RuSb₄ (space group C2/c); r2SCAN+rVV10; nearest neighbours (Ru–Sb): 2.60 Å
KI₂F₁₂H (space group I4/mcm); r2SCAN; nearest neighbours (H–F): 1.14 Å; nearest neighbours (I–F): 1.86 Å; nearest neighbours (K–F): 2.67 Å
PtHI (space group Ama2); r2SCAN+rVV10; nearest neighbours (Pt–H): 1.70 Å; nearest neighbours (Pt–I): 2.63 Å
In₂MnTi₆ (space group P-62m); r2SCAN; nearest neighbours (Ti–Mn): 2.50 Å; nearest neighbours (Ti–In): 2.93 Å
Ir₄Ru₂La₉ (space group P-3c1); r2SCAN; nearest neighbours (La–Ru): 2.83 Å; nearest neighbours (La–Ir): 2.89 Å
Ga₂Pt₂Ti₃ (space group C2/m); r2SCAN; nearest neighbours (Ga–Ga): 2.45 Å; nearest neighbours (Pt–Ga): 2.56 Å; nearest neighbours (Ti–Pt): 2.58 Å; nearest neighbours (Ti–Ga): 2.79 Å
FrCeCuS3 (space group Cmcm); r2SCAN+rVV10; nearest neighbours (Cu–S): 2.29 Å; nearest neighbours (Ce–S): 2.71 Å; nearest neighbours (Fr–S): 3.56 Å
C₁₇H₁₃CuN₃O₆ (space group C2); r2SCAN+rVV10; nearest neighbours (H–O): 0.98 Å; nearest neighbours (H–C): 1.08 Å; nearest neighbours (C–O): 1.24 Å; nearest neighbours (N–O): 1.30 Å; nearest neighbours (N–C): 1.34 Å; nearest neighbours (C–C): 1.38 Å
Rh₂PdZnO₆ (space group Cmmm); r2SCAN; nearest neighbours (Pd–O): 1.94 Å; nearest neighbours (Rh–O): 1.97 Å; nearest neighbours (Zn–O): 2.14 Å
Cs2NpBr4F2 (space group C2/m); r2SCAN+rVV10; nearest neighbours (Np–F): 2.09 Å; nearest neighbours (Np–Br): 2.80 Å; nearest neighbours (Cs–F): 3.03 Å
Rh₂NiTe₂ (space group Ibam); r2SCAN; nearest neighbours (Ni–Te): 2.51 Å; nearest neighbours (Rh–Te): 2.57 Å
Al₃Ta₂Zr₄C₃ (space group C2/c); r2SCAN; nearest neighbours (Ta–C): 2.17 Å; nearest neighbours (Zr–C): 2.30 Å; nearest neighbours (Al–Al): 2.83 Å